Simulation summary

formula	space group	case	functional	remark	result
monoclinic BaErAgS3	C2/m	V_{Ag}× defect, Ag-rich growth conditions	DFT (r2SCAN)	-	E_f 0.71 eV
Rb2HfF6	P-3m1	(01-11) surface, ending in 2 F over F	DFT (r2SCAN)	-	calculated band gap at the surface 7.95 eV
orthorhombic MnFeO(BO3)	Pnma	(110) facet, a half layer of O termination above B, from the bulk band edges	hybrid DFT (HSE06)	-	ionization potential 5.25 eV
BiCrO3	Pnma	(100) surface, ending in 2 O over Bi, from the bulk band edges	hybrid DFT (HSE06)	-	conduction band minimum below the vacuum level 2.53 eV
cubic Ti3ZnC(111) surface	Pm-3m	a half layer of C termination above Ti3Zn	DFT (r2SCAN)	-	direction-averaged surface stress (tensile positive) 1.6 N/m
tetragonal Y4ScRh5(001) surface	P4/mmm	a half layer of Y termination above Rh, Y, Rh, Y, Rh and Sc and, on the other side, a half layer of Y termination above Rh, Y, Rh and Sc	DFT (r2SCAN)	-	mean specific surface energy 1.78 J m⁻²; azimuthally averaged mean surface stress (tensile > 0) 3.7 N/m
clinopyroxene manganese metagermanate(010) surface	-	2 O termination above Mn	r²SCAN+U	-	γ_surf 0.80 J m⁻²
cubic Zn4P6N12S(211) surface	I-43m	a half layer of N termination above N and 3 Zn, from the bulk band edges	DFT (r2SCAN)	-	conduction band minimum below the vacuum level 2.43 eV
Na4MgTeO6	C2	O vacancy, site 4c at 0.23 0.48 0.3	DD-RSH-CAM	further charges may be stable	(2+/+) double donor level above the valence band 3.81 eV; (2+/+) double donor level below the conduction band 3.17 eV; (+/0) donor level above the valence band 4.25 eV; (+/0) donor level below the conduction band 2.73 eV
tetragonal AgBi4F13	I-4	H_{i} defect	r²SCAN with HSE06 band edges	-	(+/-) transition level above the valence band 3.49 eV; (+/-) transition level below the conduction band 2.18 eV
rhombohedral Ca4RuO6(01-12) surface	R-3c	a half layer of Ca termination above O	DFT (r2SCAN)	The ionisation energy lies outside the usual range, so it may be wrong	unoccupied surface-state depth (Ec − Ess) 0.15 eV; direction-averaged surface stress (tensile positive) 1.5 N/m
tetragonal AgBiF4	P4/mmm	Sr_{Ag} defect	hybrid DFT (HSE06)	-	(+/0) donor level above the valence band 3.81 eV; (+/0) donor level below the conduction band 0.00 eV
tetragonal CaMg3SiN4	I41/a	Si_{Mg} defect, 16f site at (0.03, 0.09, 0.56), most favorable growth conditions for the defect	r²SCAN with HSE06 band edges	further charges may be stable	formation energy with the Fermi level at midgap 0.25 eV
rhombohedral Mg4TeSe3	R3m	Br_{Se} defect, at (0, 0, 0.55) on Wyckoff site 3a, growth optimized to form this defect	r²SCAN+rVV10 with HSE06 band edges	-	formation energy with the Fermi level at midgap 0.13 eV
monoclinic Rb2Bi2(SeO3)3F2	Cm	Rb_{Bi} defect, Wyck. 2a, frac. coords. 0.71 0 0.18	r²SCAN with HSE06 band edges	further charges may be stable	number of unpaired electrons per defect of charge -1 1; number of unpaired electrons per defect of charge -2 0.00
monoclinic Sr4Te3S	P2/c	interchange of one Sr atom and one Te atom, charge: 0	r²SCAN+rVV10	ends as another defect, in which an exchanged atom lies far from the site that it was given	total energy change on exchanging the positions of two nearby atoms 9.15 eV